HSE06 ΔSCF on r²SCAN+rVV10 geometries predicts that an O atom (in Cl3H2HfO3Ti; bonded to H and Hf; accepting an H bond from O) of the adsorbed product of the step Hf-O-H* + TiCl4 → Hf-O-TiCl3* + HCl (earlier: HfCl4 binds at O-H and loses Cl as HCl, then H2O replaces the grafted group's Cl with OH, releasing HCl (three times)) on (101) face of alpha-cristobalite SiO2 carrying 4.9 hydroxyls per square nanometre as single silanols (θ = 0.61 nm⁻²) (remark: not checked against measurements; the product may have lower forms) has a core-level O 1s binding-energy shift (relative to O bonded to 2 H in gaseous H2O) of -1.72 eV.
r²SCAN ΔSCF on r²SCAN+rVV10 geometries gives an O atom (bonded to H and S) of intact adsorbed MeSO3H on clean (111) surface of copper (θ = 1.14 nm⁻²) (remark: not checked against measurements) a core-level O 1s binding-energy shift (relative to O bonded to H and S in gaseous MeSO3H, after adding the adsorbate-free surface's work function) of -2.20 eV, an initial-state part of the O 1s shift (relative to O bonded to H and S in gaseous MeSO3H, after adding the adsorbate-free surface's work function) of 0.42 eV and a final-state (screening) part of the O 1s shift (relative to O bonded to H and S in gaseous MeSO3H, after adding the adsorbate-free surface's work function) of -2.62 eV.